m-ZrO2 (001) slab in vacuum (P21/c, 6 cation layers), peroxide-type oxygen adsorption on both sides, 2 O per side per 27 Å² cell by one-shot HSE06 on r2SCAN+rVV10 orbitals and geometries (remark: not checked against measurements; the k-mesh can miss a band edge) -> electron affinity measured from the bulk EC to the mean of the two surface vacuum levels 4.23 eV